When Zn$_{5}$CuRh$_{4}$ (P4/mmm, no. 123) is calculated with r2SCAN meta-GGA, the L* is 79, the CIELAB a* is 1, the CIELAB b* (+ yellow, − blue) is -1 and the C* value in CIELAB color space is 2.
We ran r2SCAN+rVV10 on AgGe$_{2}$TeSe$_{2}$ (Cmc2$_{1}$, no. 36) and found that its L* is 62, its CIELAB a* is -5, its CIELAB b* (+ yellow, − blue) is -9 and its C* value in CIELAB color space is 10.
We ran r2SCAN meta-GGA on AuPd$_{6}$Ti$_{2}$ (C2/m, no. 12) and found that its L* is 83, its CIELAB a* is -1, its CIELAB b* (+ yellow, − blue) is -3 and its C* value in CIELAB color space is 3.
When ZnAuAg$_{2}$ (P4/mmm, no. 123) is calculated with r2SCAN meta-GGA, the L* is 89, the CIELAB a* is 4, the CIELAB b* (+ yellow, − blue) is 5 and the C* value in CIELAB color space is 7.
We ran r2SCAN meta-GGA on PdRh$_{6}$Ru (P4/mmm, no. 123) and found that its L* is 92, its CIELAB a* is 0.00, its CIELAB b* (+ yellow, − blue) is 3 and its C* value in CIELAB color space is 3.
We ran r2SCAN meta-GGA on ZnIr$_{8}$Y$_{3}$ (R3m, no. 160) and found that its L* is 87, its CIELAB a* is -1, its CIELAB b* (+ yellow, − blue) is 4 and its C* value in CIELAB color space is 4.
When Ta2Ir2In (P4/mbm) is calculated with r2SCAN meta-GGA, the L* is 79, the CIELAB a* is 0.00, the CIELAB b* (+ yellow, − blue) is -1 and the C* value in CIELAB color space is 1.
When Ag3Bi3InSe8 (R-3m) is calculated with r2SCAN+rVV10, the L* is 77, the CIELAB a* is -3, the CIELAB b* (+ yellow, − blue) is -2 and the C* value in CIELAB color space is 4.
We ran r2SCAN meta-GGA on Sn$_{2}$AuAgSr (I$\bar{4}$m2, no. 119) and found that its L* is 74, its CIELAB a* is -2, its CIELAB b* (+ yellow, − blue) is -7 and its C* value in CIELAB color space is 7.
We ran r2SCAN meta-GGA on PtIrRh$_{2}$ (R$\bar{3}$m, no. 166) and found that its L* is 92, its CIELAB a* is -1, its CIELAB b* (+ yellow, − blue) is 3 and its C* value in CIELAB color space is 3.
We ran r2SCAN meta-GGA on ordered NiTe$_{0.5}$Se$_{0.5}$ (Cm, no. 8) and found that its L* is 82, its CIELAB a* is 1, its CIELAB b* (+ yellow, − blue) is 8 and its C* value in CIELAB color space is 8.
We ran r2SCAN meta-GGA on ordered ScCu$_{2}$Ga$_{1.5}$Al$_{0.5}$ (P$\bar{4}$m2, no. 115) and found that its L* is 74, its CIELAB a* is 5, its CIELAB b* (+ yellow, − blue) is 5 and its C* value in CIELAB color space is 7.
When Al$_{2}$Ga$_{2}$Mg$_{3}$ (Immm, no. 71) is calculated with r2SCAN meta-GGA, the L* is 92, the CIELAB a* is 0.00, the CIELAB b* (+ yellow, − blue) is 0.00 and the C* value in CIELAB color space is 1.
When AgMg$_{4}$ (I4/mmm, no. 139) is calculated with r2SCAN meta-GGA, the L* is 95, the CIELAB a* is 0.00, the CIELAB b* (+ yellow, − blue) is -1 and the C* value in CIELAB color space is 1.
When BiSn$_{2}$Pd$_{8}$ (Immm, no. 71) is calculated with r2SCAN meta-GGA, the L* is 82, the CIELAB a* is -1, the CIELAB b* (+ yellow, − blue) is 7 and the C* value in CIELAB color space is 7.
We ran r2SCAN meta-GGA on CuNbGeSi (P4/nmm, no. 129) and found that its L* is 78, its CIELAB a* is 1, its CIELAB b* (+ yellow, − blue) is 0.00 and its C* value in CIELAB color space is 1.